monoclinic Al2Ag2SSe3 (C2, no. 5), uniaxial strain ε = +2.4% along [100] / r²SCAN / atomic volume: 23.8 Å3/atom